First-principles data

AlNiZr (space group No. 189), H interstitial by r²SCAN => binding energy of one added H atom 0.62 eV, volume that one added H atom takes up 2.1 Å³, change of the cell's net moment with one H atom added 0.00 μB